At the rev-vdW-DF2 level, the band of the Si-O stretch of O bonded to Hf and Si (mixed with the bend of OH bonded to Hf and Si; Si-O stretch of OH bonded to Si; the lower in wavenumber of 2 such; one mode per cell) at the reacting site before the step O-H* + (O)2HfCl2* → (O)3HfCl* + HCl (earlier: HfCl4 binds at O-H and loses Cl as HCl, then the grafted group loses Cl as HCl to another O-H) on a-SiO$_{2}$ terminated by OH at an areal density of 4.1 nm⁻² (1.5 nm² surface cell) (remark: not checked against measurements; one small patch, and a learned potential made the glass) shows an infrared intensity (per cell, field normal to the surface) of 12 km/mol.

According to DD-PBE0 on HSE06 geometries, a vanadium-on-silicon substitution next to hydrogen at an interstitial site in 4H-carborundum (space group No. 186) (4H polytype, charge -1, spin 1/2, on the hexagonal site of Si, about Cs symmetry, nucleus: H with 1 V at 1.66 Å and 2 Si at 1.86 to 1.91 Å, part of the defect, 1.66 Å from the atom with the most spin) (remark: a mean over unlike nuclei or directions) has an isotropic ¹H hyperfine coupling a of -27.1 MHz, an axial ¹H hyperfine coupling b (A∥ = a + 2b) of 16.1 MHz and a net spin on the atom (in its Voronoi cell) of 0.025 electrons.